Computed values

hydroxylated cubic bixbyite In₂O₃(111) (3.4 bridging OH/nm²), surface In atom (bonded to 6 O; 1.7 Å below the adsorbate-free surface's top heavy atom) beside reacted HCl (split into Cl (on In) and H (on O)), areal coverage of 0.56 per square nanometer; PBEsol ΔSCF on r2SCAN+rVV10 geometries (remark: its lab check passed, but had no case like this; other products may be lower); In 3d5/2 CLS relative to the substrate component 0.37 eV